PBEsol on r2SCAN+rVV10 geometries gives a ferroelectric o-phase (Pca21) Hf₀.₅Zr₀.₅O₂ (001) layer between two grounded W (110) contacts (8 cation planes thick, ordered alloy, bcc W strained to fit the film, abrupt single-domain model, polarization counted from cubic fluorite, polarized from bottom to top, with one added O atom between cation planes 2 and 3 from the bottom, one per 79 Å², neutral cell) (remark: not checked against measurements; the added atom left the layer that it was put in) an energy to add one O relative to O₂ at 0 K, uncorrected of -0.95 eV.